Simulation summary

DFT (PBEsol) gives the band of the O-H stretch of OH bonded to Si (one mode per cell) at the reacting site after the step O-MoOCl3* + H2S → O-MoOCl2(SH)* + HCl (earlier: MoOCl4 binds at O-H and loses Cl as HCl) on α-cristobalite SiO2(101) with 4.9 single silanols per nm² (1.6 nm² cell) (remark: not checked against measurements; the product may have lower forms) an I<sub>IR</sub> per cell (E ⊥ surface) of 31 km/mol.